Simulation summary

Within harmonic transition-state theory on RPBE//rev-vdW-DF2, splitting of Mo(CH2CHCH2)4* into Mo(CH2CHCH2)3* and CH2CHCH2* on the (110) face of molybdenum with preadsorbed hydrogen at 11.4 × 10¹⁴ cm⁻² (supercell area of 1.75 nm²) (remark: any barrier to entering the layer is left out; may be too fast, as any rise to the separated fragments isn't counted) is found to have a log10 γ (reaction probability per gas-phase collision with the surface, no blocking by the layer, 300 °C) of -16.1.
O interstitial in amorphous Ga-Zn-O (Ga:Zn = 5:1) (site adopting a peroxide structure at charge 0, where one O sits 2.00 Å from Ga and 2.32 Å from Zn, and the other 1.89 and 1.93 Å from two Ga, electron chemical potential at the CBM, energies relative to ½O2) was studied in HISS (remark: a learned potential made the glass; not checked against measurements, and a related check on crystals missed; a single hole may be bound too weakly; one site in one model), where its E^f (q = -1) equals -1.07 eV.